Simulation summary

When Hf on Ta(100) in pseudomorphic registry (3 monolayers) is calculated with r2SCAN+rVV10, the work function is 4.12 eV, the shortest distance from the first layer to substrate Ta is 2.96 Å, the magnitude of the top layer's Hirshfeld spin moment per atom is 0.43 μB and the top layer's d-band centre relative to the Fermi level is 1.71 eV.

We ran rev-vdW-DF2 on an adlayer of (CH3)3CN on Si-terminated hexagonal MoSi2(10-11) (1.78 nm² cell) (remark: the surface itself rearranges; may be far too high, as forms that rebuild the surface were set aside) and found that its work function (4.5 per nm²) is 3.18 eV and its mean Bader charge per adsorbate (4.5 per nm²) is -1.47 e.